First-principles data

formula	symmetry	system	functional	remark	result
single gas-phase pair of neutral Cr and Cs atoms	-	head-on approach along the lowest potential curve found, at the stated c.m. energy	scalar-relativistic CCSD(T)	not checked against measurements; less sure, as one determinant describes the pair poorly	distance of closest approach at 1 eV 2.303 Å; distance of closest approach at 3 eV 2.050 Å; distance of closest approach at 30 eV 1.443 Å; distance of closest approach at 300 eV 0.874 Å
rutile tin dioxide	P4₂/mnm	N incorporated on the O sublattice (NO), charge +3, spin 1, about C1 symmetry, nucleus: Sn with 5 O at 1.97 to 2.07 Å, 2.56 Å from the atom with the most spin	DD-PBE0 on HSE06 geometries	this charge is never the stable one; the isotropic part lacks core polarization	isotropic ¹¹⁹Sn hyperfine coupling constant A_iso 81.4 MHz; anisotropic ¹¹⁹Sn hyperfine coupling constant b (A∥ = a + 2b) -5.57 MHz